| Crystal | Symmetry | System | Theory | Remark | Electron affinity [eV] | observed |
|---|---|---|---|---|---|---|
| monoclinic Pb3SnI8 | P2/m, monoclinic | 2D sheet, 1 layer | PBE0@PBE | doubtful: the step to a band edge, which was taken from another method's bands, may not hold here | 3.20 | - |
| orthorhombic tridymite (SiO2) | C2221, orthorhombic | (110)-oriented surface, 8.8 Å film | DFT (PBE) | - | 4.41 | SiO2 (amorphous): electron affinity = 0.9 eV (300 K, approximate) |
| rock-salt PbTe (001) | Fm-3m, cubic | 16.1 Å film | r2SCAN meta-GGA | - | 3.57 | PbTe (Fm-3m): electron affinity = 4.6 eV |
| orthorhombic In2AlPAs2 (010) | Imm2, orthorhombic | 18.7 Å film | r2SCAN meta-GGA | - | 3.89 | - |
| rhombohedral ordered Mg0.5Zn0.5O (11-20) | R3m, rhombohedral | 4.9 Å film | HSEsol | - | 3.12 | - |
| trigonal ScGe2SbS5 | P3m1, trigonal | 2D sheet, 1 layer | DFT-LDA | doubtful | 5.78 | - |
| tetragonal SrCaPCl (110) | P4/mmm, tetragonal | 9.1 Å film | HSE06 hybrid DFT | - | 2.15 | - |
| trigonal InGaAsSb (11-20) | P3m1, trigonal | 8.6 Å film | B3LYP | - | 3.39 | - |